Simulation summary

rhombohedral Cu4GaTe5 (#160) was studied in r2SCAN, where its density of states within about 0.2 eV of the Fermi level equals 0.558 states/eV per atom.

Within r2SCAN, tetragonal SrMg2Rh2(100) surface (#127) (film thickness 7.8 Å) is found to have a density of states within about 0.2 eV of the Fermi level of 0.602 states/eV per atom.

Within SCAN+rVV10, a (100) film of TaRuRhGe (about 8 Å thick, with Pt for the outermost Rh) is found to have a density of states within about 0.2 eV of the Fermi level of 0.503 states/eV per atom.

Within EV93, cubic RhGaSb(110) surface (#216) (film thickness 6.5 Å) is found to have a density of states within about 0.2 eV of the Fermi level of 0.715 states/eV per atom.

tetragonal LaRu2SiAs (#107) was studied in SG4, where its density of states within about 0.2 eV of the Fermi level equals 0.449 states/eV per atom.

Within HISS, a (110) film of MgZrZn2 (film thickness ~9 Å) is found to have a density of states within about 0.2 eV of the Fermi level of 0.457 states/eV per atom.

Within PBEsol, monoclinic CaNi2In2(010) surface (#12) (film thickness 6.0 Å) is found to have a density of states within about 0.2 eV of the Fermi level of 0.662 states/eV per atom.

Within HSE06, the (100) surface of TaMo (P4/nmm) (9.6 Å film) (remark: doubtful) is found to have a density of states within about 0.2 eV of the Fermi level of 0.724 states/eV per atom.

D022 VAl3(100) surface (#139) (film thickness 3.7 Å) was studied in LDA, where its density of states within about 0.2 eV of the Fermi level equals 0.852 states/eV per atom, its spin polarisation near the Fermi level equals -7.51 % and its largest spin moment on one atom equals 1.288 μB.

rhombohedral InSnSb(11-20) surface (#160) (film thickness 8.5 Å) was studied in HSE06, where its density of states within about 0.2 eV of the Fermi level equals 0.192 states/eV per atom.

cubic ZrNbRu2(110) surface (#225) (film thickness 6.7 Å) was studied in TASK (remark: doubtful), where its density of states within about 0.2 eV of the Fermi level equals 0.628 states/eV per atom.

Within BLYP, tetragonal La2AuGe(110) surface (#123) (film thickness 5.1 Å) is found to have a density of states within about 0.2 eV of the Fermi level of 1.153 states/eV per atom.